Calculated properties

HfO₂ (P4₂/nmc), Be incorporated on the Hf sublattice; r2SCAN (remark: this charge state isn't settled); nearest-neighbour distance d_NN of Be (neighbour: O), charge +2 1.70 angstrom; off-center displacement of Be (charge state +2) 0.88 angstrom; nearest-neighbour distance d_NN of Be (neighbour: O), charge +1 1.67 angstrom; off-center displacement of Be (charge state +1) 0.66 angstrom; nearest-neighbour distance d_NN of Be (neighbour: O), charge -2 1.63 angstrom; off-center displacement of Be (charge state -2) 0.95 angstrom
clean W(110) surface, surface W atom (bonded to 10 W, and to Si of the adsorbate; 0.1 Å above the adsorbate-free surface's top heavy atom; one of 3 alike) beside reacted Si(nPr)Cl3 (split into C3H7Si (on W) and 3 × Cl (on W)), coverage 0.88 per nm²; PBEsol ΔSCF on r2SCAN+rVV10 geometries (remark: its lab check passed, but had no case like this; other products may be lower); W 4f7/2 XPS peak position on a Fermi-referenced binding-energy scale calibrated with one measured line 31.22 eV; W 4f7/2 binding energy shift relative to the substrate peak -0.17 eV
an extra Co atom in amorphous GeSe2, charge 0, mean over cells' lowest sites; r2SCAN (remark: this method missed its lab check; a learned potential made the glass; the guest binds to a flaw of the glass in some cells); first-neighbour distance of the Co atom 2.33 angstrom
gas-phase reaction Bi(SH)3 → Bi(SH)2 + SH; a collision-limit estimate on ωB97M(2)//PBE0-D3(BJ) (remark: not checked against measurements); upper-limit estimate of log10(k_∞ / s⁻¹) at T = 200 °C -7.5; upper-limit estimate of log10(k_∞ / s⁻¹) at T = 300 °C -3.1; upper-limit estimate of log10(k_∞ / s⁻¹) at T = 400 °C -0.1
bcc Mo(110)/N/bcc Mo(110) junction with 3.6 N atoms per nm², listed from the bottom up, close-packed rows parallel; r2SCAN + Landauer transport (remark: this method missed its lab check on sharp joins of pure metals; an idealized interface); RA 0.458 fΩ m²; mean probability of electron backscattering at the interface 34.6 %; area-normalised Landauer conductance, G/A 0.7568 ×10¹⁵ S/m²
a-SiO₂ (1 OH per 6 Si, Si₃₆O₇₅H₆ supercell), reaction Si-OH + HCl → Si-Cl + H2O of one molecule with one Si-OH bond, lowest found in a search over such bonds; rev-vdW-DF2 on r2SCAN+rVV10 geometries (remark: barely checked against measurements; the glass is a bond-switching model; probably about 0.2 eV too low, to judge by coupled cluster on molecules); E_TS (vs. free gas + empty glass) 0.62 eV
amorphous phase of In-Ga-Zn-O with 10:1:1 cation stoichiometry, O atom (bonded to 3 In and 1 Zn; 3.96 Å from the defect) at an O vacancy holding one H (charge +1; as H on metal; the missing O was bonded to 3 In; nearest metals In at 2.1 Å, In at 2.3 Å, In at 2.4 Å, In at 2.9 Å and Zn at 3.2 Å); r2SCAN (remark: such values missed their lab check; a learned potential made the glass); ¹⁷O NMR quadrupolar coupling parameter C_Q 2.52 MHz; quadrupolar asymmetry 0.42
amorphous In-Zn oxide (In:Zn = 1:2), In atom (bonded to 6 O at 2.10 to 2.26 Å), defect-free, quenched sample 1; LAK on r2SCAN geometries (remark: such values missed their lab check, which had only other elements; a learned potential made the glass); quadrupole coupling constant C_Q of ¹¹⁵In -149 MHz
amorphous InGaZnO4 of low density (4.75 g/cm³), O atom (bonded to 1 In and 2 Ga; to 1 In, 1 Ga and 1 Zn without the defect; 1.56 Å from the defect) at an O vacancy (charge 0; the missing O was bonded to 2 Ga and 1 Zn; nearest metals Ga at 2.1 Å, Ga at 2.4 Å, Zn at 2.6 Å, In at 3.6 Å and In at 3.6 Å); r2SCAN (remark: such values missed their lab check; a learned potential made the glass); ¹⁷O NMR quadrupolar coupling parameter C_Q 5.72 MHz; quadrupolar asymmetry 0.50
wurtzite CoO(0001) with 5.7 bridging OH per nm² (a model of cobalt's native oxide) versus methylated amorphous SiO2 (a model of SiOCH), with 2.8 Si-CH3 and 1.4 OH per nm², initial uptake of bis(ethylcyclopentadienyl)ruthenium after the inhibitor acetic acid (100 Pa; a full layer wherever it stays), precursor at 10 Pa; transition-state theory on rev-vdW-DF2//r2SCAN+rVV10 (no better than guessing on published processes) (remark: this method missed its lab check on sticking probabilities; first steps on ideal surfaces, not a film's selectivity; one patch of a glass that a learned potential made; the limits are for a further step that takes 1 s or no time; the slab may have a lower form; this approach missed its lab check on selectivity; this method nearly closes the oxide's gap; uptake on oxidised Co is rough); lower bound on log₁₀(r_Co,ox/r_SiOCH) for oxidized Co at 150 °C -12.1; lower bound on log₁₀(r_Co,ox/r_SiOCH) for oxidized Co at 250 °C -13.3; lower bound on log₁₀(r_Co,ox/r_SiOCH) for oxidized Co at 350 °C -14.1; upper end of the estimated range of log10 of the oxidized Co to SiOCH uptake rate ratio at 150 °C -0.2; upper end of the estimated range of log10 of the oxidized Co to SiOCH uptake rate ratio at 250 °C -1.2; upper end of the estimated range of log10 of the oxidized Co to SiOCH uptake rate ratio at 350 °C -1.8
electron-impact ion-pair formation from gas-phase CF₃CN giving N⁺ and CF₃C⁻, parent molecule: trifluoroacetonitrile; B2GP-PLYP-D3(BJ)//ωB97X-D3(BJ) (remark: not checked against measurements); 0 K thermochemical limit for the reaction 21.20 eV
AlN(0001), with NH2 on three in four of the top Al atoms and NH3 on the rest, reaction N-H* + Ru(dmpd)2 → N-Ru(dmpd)* + Hdmpd (Ru(dmpd)2 = bis(2,4-dimethylpentadienyl)ruthenium), 1.00 nm² cell; r2SCAN+rVV10 (remark: the polar slab has an unscreened field); d_Ru-N (new bond, product state) 1.90 angstrom
Au₂Al (Pnma), r2SCAN structure, axes b < a < c; r2SCAN + spin-orbit coupling; ⟨v_F⟩ 10.4 ×10⁵ m/s
gas-phase reaction Ag(hfac)(N2) → Ag(hfac) + N2, hfac: hexafluoroacetylacetonato; CCSD(T)//PBE0-D3(BJ) (remark: not checked against measurements); bond-breaking enthalpy at 298 K 38.1 kJ/mol
OH-terminated amorphous SiO₂ (4.1 OH nm⁻²), reaction [C5H8O2]H* + RuO4 → [C5H8O2]ORuO2(OH)* at a full inhibitor layer of pivalic acid (bound by tBuCOOH + OH* → C5H9O2* + H2O; 2.8 per nm²), less one molecule per cell,, 1.45 nm² cell; HSE06-D3(BJ)//r2SCAN+rVV10 (remark: not checked against measurements; its electronic state is in doubt; one patch of a glass that a learned potential made; the slab has a lower form); TS energy relative to separated reactants 0.78 eV; activation barrier from the adsorbed state 1.38 eV
polar Pca2₁ phase of ZrO₂ with 3.12 cat.% Ba and compensating vacancies on 1.56% of O sites, (001) film at -2% biaxial strain, one quasi-random Zr31BaO63 cell, single domain, axis 1 the long one and 3 along the polarization as counted from fluorite; r2SCAN (remark: not checked against measurements; functionals disagree widely); e33 piezoelectric coefficient -0.79 C/m2